Computed values

Crystal & Space group & Case & Functional & Remark & Result \\
\hline
CaMg4ZnN4 & P-31m, No. 162 & - & DFT (r2SCAN) & - & formation energy -0.68 eV per atom \\
KAcS2 & R-3m & - & hybrid DFT (HSE06) & - & calculated least direct gap 3.95 eV; calculated band gap with spin-orbit coupling 3.72 eV \\
Ni3Ta7O20 & Cmmm, No. 65 & - & DFT (r2SCAN) & - & energy above competing phases 60 meV/atom; cohesive energy 6.90 eV/atom \\
(10-10)-oriented Ca3SbN surface & P6_3/mmc, No. 194 & - & DFT (r2SCAN) & - & ionization energy 3.65 eV \\
(100)-oriented K2SrO2 surface & Pbcn, No. 60 & - & r2SCAN+rVV10 & - & semilocal ionisation energy 2.95 eV; semilocal electron affinity 0.68 eV \\
Nd3ZnAlO7 & P6_3, No. 173 & - & DFT (r2SCAN) & 4f moments left out & magnetic moment 0.00 μB per atom \\
(20-21)-oriented LaPd6Ga4 surface & P-6m2, No. 187 & - & the study of adsorption in HSE06 (starting from r2SCAN's structures) & - & adsorption energy of H by HSE06 -0.54 eV; adsorption energy of CO by HSE06 -1.35 eV; adsorption energy of H less that of CO by HSE06 0.81 eV \\
(331)-oriented Pd2TaGa surface & Fm-3m, No. 225 & - & DFT (r2SCAN) & perhaps lowered by a distortion & surface energy 1.63 J/m² \\
(010)-oriented Ac2MgGeO6 surface & Cmc2_1, No. 36 & - & DFT (r2SCAN) & - & surface energy 0.85 J/m² \\
Zr10ON10 & R3m, No. 160 & - & DFT-PBEsol & - & magnetic moment 0.00 μB per atom \\
Ti6RuTe2 & P-62m, No. 189 & - & DFT (r2SCAN) & - & shear modulus 59 GPa; Young's modulus 153 GPa \\
(010)-oriented tin tetrachloride surface & P2_1/c, No. 14 & - & r2SCAN+rVV10 & - & surface energy 0.11 J/m² \\
(100)-oriented MgGa2Al2O7 surface & P2_1/m, No. 11 & - & DFT (r2SCAN) & - & surface energy 1.26 J/m² \\
anti-Ruddlesden-Popper Sr4Sb2O & I4/mmm, No. 139 & - & hybrid DFT (HSE06) & - & calculated band gap 1.56 eV \\
(02-21)-oriented BaPbScTaO6 surface & R3m, No. 160 & - & DFT (r2SCAN) & - & surface energy 1.16 J/m² \\
Sc4TeS2 & Cmcm & - & DFT (r2SCAN) & - & volume 20.4 Å³ per atom \\
LiLa3SiS7 & P6_3, No. 173 & - & hybrid DFT (HSE06) & - & formation energy -1.97 eV per atom \\
ordered Hg0.25Zn0.75O & C2, No. 5 & - & DFT (r2SCAN) & - & electronic permittivity by r2SCAN 5.08 \\
Ca3Y2Ti3O12 & Ia-3d, No. 230 & - & DFT (r2SCAN) & - & density 3.87 g/cm³; energy above competing phases 19 meV/atom; cohesive energy 6.67 eV/atom \\
MgSeO4·2H2O & I-43d, No. 220 & - & hybrid DFT (HSE06) & - & calculated least direct gap 6.09 eV \\
Y2GeSi & P21/m & - & DFT (r2SCAN) & - & density 5.20 g/cm³; energy above competing phases 7 meV/atom; cohesive energy 5.13 eV/atom; states at Fermi level 0.46 per eV per atom \\
LiCu3AlSbO6 & P312, No. 149 & - & DFT (r2SCAN) & - & density 5.55 g/cm³; energy above competing phases 3 meV/atom; cohesive energy 4.68 eV/atom \\
Cs2SrI4 & Pbam, No. 55 & - & DFT (r2SCAN) & - & bulk modulus 10 GPa \\
Ta3O6N & Pa-3, No. 205 & - & hybrid DFT (HSE06) & - & volume 18.7 Å³ per atom \\
B4O3N2 & P31m & - & hybrid DFT (HSE06) & - & calculated least direct gap 5.18 eV \\
Na2CdSnS4 & I-4, No. 82 & - & r2SCAN+rVV10 & - & density 3.26 g/cm³; energy above competing phases 51 meV/atom; cohesive energy 3.35 eV/atom \\
(101)-oriented BiScO4 surface & P2/c, No. 13 & - & band alignment in G0W0 (on r2SCAN's bands) & about 1.3 eV less on a face of like energy & ionisation energy by G0W0 8.03 eV; electron affinity by G0W0 at the most stable face 5.28 eV \\
RbHfAsSe & R3m & - & DFT (r2SCAN) & - & formation energy -1.25 eV per atom \\
(101)-oriented Pd7Se4 surface & P2_12_12, No. 18 & - & DFT (r2SCAN) & perhaps lowered by a distortion & surface energy 0.87 J/m² \\
Pr3Ta3N8 & P2_1/c, No. 14 & - & DFT (r2SCAN) & 4f moments left out & magnetic moment 0.00 μB per atom \\
Na2SnSe2S & C2/m, No. 12 & - & DFT (r2SCAN) & - & volume 23.2 Å³ per atom \\
Li4Sc3Zr7Ir8Cu3Sn6Sb4 & Pm & (100) surface & DFT (r2SCAN) & may be polar & surface energy 1.65 J/m² \\